First-principles data

We ran r2SCAN+rVV10 on a supported Mo_5 cluster on bare α-MoO3(010) (putative global minimum, unreacted with the surface) (remark: this method missed its lab check; an atom lies within the surface; a larger cell may hold a lower, longer shape; the program warned about an electronic state) and found that its E_detach (one atom to an isolated adatom) is -0.02 eV.
We ran r2SCAN+rVV10 on a 5-atom In cluster on α-cristobalite SiO2(101) with 4.9 single silanols per nm² (lowest form found, unreacted with the surface) (remark: this method missed its lab check; a larger cell may hold a lower, longer shape) and found that its E_detach (one atom to an isolated adatom) is 1.34 eV.
When 6-atom W cluster on a free-standing MoS2 monolayer with 1/16 of the top-layer S atoms removed (putative global minimum, unreacted with the surface) is calculated with r2SCAN+rVV10 (remark: this method missed its lab check; each separated part has a vacancy of its own; rests on an intact structure that is metastable against reacting with the surface; the program warned about an electronic state), the E_detach (one atom to an isolated adatom) is 0.84 eV, the fragmentation energy into adsorbed clusters of 4 and 2 atoms is 2.05 eV and the fragmentation energy into adsorbed clusters of 3 and 3 atoms is 2.61 eV.
When a 4-atom Ru cluster on Si(111), with one CH3 on each top Si atom (lowest form found, unreacted with the surface) is calculated with r2SCAN+rVV10 (remark: this method missed its lab check; may include a change of the surface itself; an atom lies within the surface; includes the cost of raising sunken adatoms to the surface; rests on an intact structure that is metastable against reacting with the surface), the E_detach (one atom to an isolated adatom) is -0.86 eV.
When Co_6 cluster on the clean TiC(100) surface (putative global minimum, unreacted with the surface) is calculated with RPBE (remark: the same calculation in r2SCAN+rVV10 missed its lab check; rests on an intact structure that is metastable against reacting with the surface), the E_detach (one atom to an isolated adatom) is 0.75 eV and the fragmentation energy into adsorbed clusters of 4 and 2 atoms is 1.07 eV.
We ran r2SCAN+rVV10 on Cu_5 cluster on the clean GaAs(110) surface (putative global minimum, unreacted with the surface) (remark: this method missed its lab check; an atom lies within the surface; may include a change of the surface itself; rests on an intact structure that is metastable against reacting with the surface) and found that its E_detach (one atom to an isolated adatom) is 0.82 eV.
When Ag_6 on unpassivated Ge(100) p(2×2) (buckled-dimer reconstruction) (putative global minimum, unreacted with the surface) is calculated with r2SCAN+rVV10 (remark: this method missed its lab check; may include a change of the surface itself; an atom lies within the surface), the E_detach (one atom to an isolated adatom) is 0.47 eV.
We ran PBEsol on a 3-atom Ni cluster on hydroxylated α-Al2O3(0001), with 15.3 bridging OH per nm² (putative global minimum, unreacted with the surface) (remark: the same calculation in r2SCAN+rVV10 missed its lab check; may include a change of the surface itself) and found that its E_detach (one atom to an isolated adatom) is 1.91 eV.
When a 3-atom Mo cluster on bare RuO2(110) (lowest form found, unreacted with the surface) is calculated with PBEsol (remark: the same calculation in r2SCAN+rVV10 missed its lab check; includes a change of the slab's own moment; a much lower form may have been missed; rests on an intact structure that is metastable against reacting with the surface; the slab's magnetism may be an artefact), the E_detach (one atom to an isolated adatom) is 2.50 eV.
We ran PBEsol on Ru(0001)-supported Rh5 cluster (putative global minimum, unreacted with the surface) (remark: the same calculation in r2SCAN+rVV10 missed its lab check; a larger cell may hold a lower, longer shape) and found that its E_detach (one atom to an isolated adatom) is 0.82 eV.
When Ir(111)-supported Au5 cluster (putative global minimum, unreacted with the surface) is calculated with RPBE (remark: the same calculation in r2SCAN+rVV10 missed its lab check; a larger cell may hold a lower, longer shape), the E_detach (one atom to an isolated adatom) is 0.13 eV.